First-principles data

We ran r2SCAN on oxygen atom occupying an interstitial hole at the Σ3 (111)[1-10] symmetric tilt CSL boundary in CsCl-structure IrAl (most stable interstitial site that displaces no host atom, one solute atom per 0.62 nm²) (remark: not checked against measurements) and found that its segregation energy from an interstitial site in bulk IrAl (negative if bound) is -2.35 eV.